Computed values

We ran PBE0 on HfSSe (space group R3m, No. 160) and found that its calculated band gap is 1.74 eV.
When ordered In0.5Ga0.5As (space group P3m1, No. 156) is calculated with DFT-LDA (remark: doubtful), the elastic constant C44 is 28.00 GPa, the Poisson's ratio (Hill average) is 0.282, the Vickers hardness (empirical estimate) is 4.940 GPa, the longitudinal speed of sound in a polycrystal is 4.399 km/s, the transverse speed of sound in a polycrystal is 2.422 km/s and the elastic Debye temperature is 275.3 K.